The (001) surface of MnP-type IrSi (Pnma) (9.4 Å film) was studied in DFT (PBEsol), where its mean nearest-neighbour (NN) spacing equals 2.385 Å, its slab thickness between the outermost nuclei equals 8.239 Å and its smallest interatomic separation equals 2.374 Å.

Within DFT (PBE), AlGaO6Te (P-42_1m) is found to have a heat of formation of -1.8 eV/atom.

Within DFT (PBEsol), a (10-10)-oriented surface of W2Mo intermetallic (P-3m1) (11.6 Å slab) is found to have an electronic DOS in a window of about ±0.2 eV centered on the Fermi energy of 0.665 states/eV per atom.

Within PW91, Sn substituting for Ti in pyrochlore La2Ti2O7 (Fd-3m) (1 in 8) is found to have a calculated maximum gap around the Fermi energy of 2.997 eV and a calculated ε(lowest unoccupied) − ε(highest occupied) of 2.997 eV. In experiments on undoped La2Ti2O7 (monoclinic perovskite, P21), the band gap is 3.8 eV.